DFT results

At the r2SCAN meta-GGA level, RbLiZn2Te3 (Ama2) shows a theoretical density of 4.48 g cm⁻³, an E_hull (compound itself excluded from the hull) of 90 meV per atom and a cohesive energy per atom of 2.53 eV atom⁻¹.